[PBE0] wurtzite MgTe in P63mc: theoretical band gap = 3.95 eV; vs lab value: band gap 3.49 eV (β, wurtzite, direct)
[SevenNet-l3i5 (machine-learned potential)] hexagonal Mg₂ZrZn₆ in P6/mmm, #191: G_VRH = 19.07 GPa, Young's modulus (Voigt–Reuss–Hill average) = 52.28 GPa, c11 = 106.7 GPa, c12 = 62.80 GPa, c13 = 48.42 GPa, c33 = 82.74 GPa
[HSE06+D3(BJ)] rhombohedral zirconium disulphide (ZrS₂) in R3̄m, #166, -1% (0001) biaxial strain: theoretical band gap = 1.39 eV; vs lab value: unstrained ZrS2 (C6, P-3m1): band gap 1.68 eV (indirect)
[SevenNet-l3i5 (machine-learned potential)] VGaRu2 in P4/mmm: formation energy per atom = -0.32 eV atom⁻¹
[r2SCAN meta-GGA] In3Al4P4Bi3 in R3m: mean density of states in a window of roughly ±0.4 eV centred on EF = 0.226 states/eV per atom
[r2SCAN+SOC] trigonal InAl₂AsSb₂ in P3m1, #156: volume = 29.0 Å3/atom
[r2SCAN meta-GGA] cubic MgZr₃O in Pm3̄m, #221: volume = 18.3 Å3/atom
[WC] cubic lithium hexafluorotantalate (LiTaF₆) in Fm3̄m, #225: theoretical band gap = 6.45 eV